DFT results

Compound, Symmetry, Theory, Result
Sc4SiC2Bi, P-6m2, r²SCAN, bulk modulus B_0 103 GPa
Ra₂CdReO₆, Fm3̄m, r²SCAN, site-resolved magnetic moment (Re) 0.45 Bohr magnetons
NaIn₅Br₆, C2/m, r2SCAN+rVV10 shifted to the HSE06 gap, static refractive index n(0) 2.54; electronic part of the relative permittivity (ε_el) 6.43; index of refraction at 589 nm 3.04; birefringence Δn at long wavelengths 0.327; birefringence (λ = 589 nm) 0.712; optical absorption edge at 1 μm⁻¹ (direct transitions only) 1.76 eV
SrPd4Sn2, I4/mcm, r²SCAN, mean Bader atomic volume of strontium 19.4 Å^3; mean Bader atomic volume of palladium 19.8 Å^3; mean Bader atomic volume of tin 21.5 Å^3